AuSc3O6 in P-1 was studied in DFT (r2SCAN), where its Pugh's ductility index (B/G) equals 2.24, its longitudinal wave speed cL equals 6.82 km/s, its transverse acoustic velocity equals 3.60 km/s, its average sound velocity equals 4.03 km/s, its Debye temperature θD equals 532 K and its amorphous limit of the lattice thermal conductivity equals 1.5 W/(m·K).
Within DFT (r2SCAN), orthorhombic VNiAs in Pnma, #62 (remark: metallic, and in good metals electrons carry most of the heat) is found to have a Pugh's ductility index (B/G) of 1.99, a longitudinal wave speed cL of 5.76 km/s, a transverse acoustic velocity of 3.16 km/s, an average sound velocity of 3.53 km/s, a Debye temperature θD of 444 K and an amorphous limit of the lattice thermal conductivity of 1.2 W/(m·K).
tetragonal La2NiAu3Al4 in P-4m2, #115 was studied in DFT (r2SCAN) (remark: metallic, and in good metals electrons carry most of the heat), where its Pugh's ductility index (B/G) equals 3.19, its longitudinal wave speed cL equals 4.14 km/s, its transverse acoustic velocity equals 1.95 km/s, its average sound velocity equals 2.19 km/s, its Debye temperature θD equals 240 K and its amorphous limit of the lattice thermal conductivity equals 0.60 W/(m·K).
Within DFT (r2SCAN), La4ScMg3 in P4/mmm (remark: metallic, and in good metals electrons carry most of the heat) is found to have a Pugh's ductility index (B/G) of 1.66, a longitudinal wave speed cL of 3.76 km/s, a transverse acoustic velocity of 2.17 km/s, an average sound velocity of 2.41 km/s, a Debye temperature θD of 227 K and an amorphous limit of the lattice thermal conductivity of 0.45 W/(m·K).